1. HCOOH* → CHOH* + O* on Mo(110) precovered with 2.7 N(CH₃)₂/nm², slab cell with a surface area of 1.12 nm²: optB88-vdW//rev-vdW-DF2 (remark: the same calculation in rev-vdW-DF2 missed its lab check on clean surfaces' barriers; the barrier may be too high, as the path starts above the reactants' lowest state; any barrier to entering the layer is left out) E_TS − E(gas-phase reactant) -1.31 eV
2. dissociation of adsorbed HCHO to adsorbed HCO and H on Ru(0001) with 2.5 preadsorbed acetylacetonate ligands per nm², 1.59 nm² cell, acac: acetylacetonate: r2SCAN+rVV10//rev-vdW-DF2 (remark: the same calculation in rev-vdW-DF2 missed its lab check on clean surfaces' barriers; any barrier to entering the layer is left out) E_TS − E(gas-phase reactant) -1.03 eV